First-principles data

When YAl2InN4 (C2/m, No. 12) is calculated with SevenNet-0 (machine-learned potential), the bulk modulus is 192 GPa. When the (110) surface of Ta5Rh (P4/mmm) (6.9 Å film) is calculated with r²SCAN, the nearest-neighbor distance averaged over all atoms is 2.733 Å, the film thickness t from the outermost nuclear positions is 4.574 Å and the min. internuclear distance is 2.596 Å. We ran r²SCAN+D3(BJ) on Au5Ag (Cmmm, No. 65) and found that its mean density of states in a window of roughly ±0.2 eV centred on EF is 0.275 states/eV per atom. When YCoGe (P4/nmm, No. 129) is calculated with optB86b-vdW, the mean density of states in a window of roughly ±0.4 eV centred on EF is 0.904 states/eV per atom. When the Ti2Cr2C3N(11-20) surface (R-3m, No. 166) (slab thickness = 5.9 Å) is calculated with GGA-PBEsol, the surface energy is 2.93 J m⁻². When VCr7 (I4/mmm, No. 139) is calculated with PET-OMat-S (machine-learned potential), the ΔHf is -0.03 eV atom⁻¹. We ran r²SCAN-L on a substitutional In impurity at the Al site (In_{Al}) (next to 6 Al and 6 Cu) in NiCu2Al2 (R3m, No. 160) (1/14 substitution) and found that its mean density of states in a window of roughly ±0.4 eV centred on EF is 0.493 states/eV per atom. When Zr4Se3Te5 (Pm, No. 6) is calculated with PET-MAD-S 1.6 (machine-learned potential) (remark: doubtful: it includes the strain energy of another functional's geometry), the ΔHf is -1.26 eV atom⁻¹. We ran GGA-PBEsol on the RbNa2TaSe4(100) surface (I-42m, No. 121) (slab thickness = 11.3 Å) and found that its theoretical VBM–CBM gap is 1.92 eV. When the (100) surface of SrPd2Ge2 (I4/mmm) (6.6 Å film) is calculated with optB88-vdW (remark: doubtful: it includes the strain energy of another functional's geometry), the surface energy is 1.01 J m⁻². We ran GGA-PBEsol on Ta4Pt4AlIn3 (P-43m, No. 215) and found that its birefringence (ne − no) is 0.000. When the Cs3GaF6(11-20) surface (R-3, No. 148) (slab thickness = 10.1 Å) is calculated with LDA (remark: doubtful: it includes the strain energy of another functional's geometry), the surface energy is 0.34 J m⁻². We ran r²SCAN on a (001) film of TiO2 (about 7 Å thick) and found that its electron affinity χ is 4.05 eV. When the Hf3Se4(110) surface (C2/m, No. 12) (slab thickness = 13.7 Å) is calculated with r²SCAN, the E_vac − EF is 4.13 eV. We ran r²SCAN+D3(BJ) on the (10-10) surface of Mg2Pd3Sn (P-3m1) (11.7 Å film) and found that its E_vac − EF is 3.67 eV. When a neutral Sb vacancy (9-fold site) in CaCu6Sb4 (P3) (33-atom cell) is calculated with LDA, the mean density of states in a window of roughly ±0.4 eV centred on EF is 0.369 states/eV per atom.